First-principles data

The P_Si substitutional defect at a (0001) double Shockley SF (DSSF) with (6,2) stacking in silicon carbide (P63mc, hexagonal) (polytype 4H, Zhdanov numbers along the outward normal of the Si face, net charge +1) was studied in PBEsol on rescaled r²SCAN geometries (VASP) (remark: not checked against measurements; uncertain by about 0.01 eV from the potential step across the fault), where its segregation energy (on the site nearest the fault plane, negative if bound, from the bulk's cubic site, from the side of the polar fault on which the guest's energy is lower) equals 0.100 eV and its segregation energy (on the lowest site near the fault, negative if bound, from the bulk's cubic site, from the side of the polar fault on which the guest's energy is lower) equals 0.038 eV.
Within PBEsol on r²SCAN geometries, Zn substituting for Ru at the I2 intrinsic stacking fault on (0001) in ruthenium (P63/mmc, hexagonal) (remark: not checked against measurements; the reference site may not be converged) is found to have a segregation energy (on the site nearest the fault plane, negative if bound) of -0.449 eV.